formula & space group & functional & electronic contribution to the relative permittivity at the HSE06 level \\
\hline
LaBeO(BO3) & P3 & HSE06, on the structure from r2SCAN & 3.52 \\
Tl2SiF6 & Fm-3m & HSE06, on the structure from r2SCAN & 2.46 \\
Cs2RbTlF6 & Fm-3m & HSE06, on the structure from r2SCAN & 2.18 \\
β-GaO(OH) & - & HSE06, on the structure from r2SCAN+D4 & 3.53 \\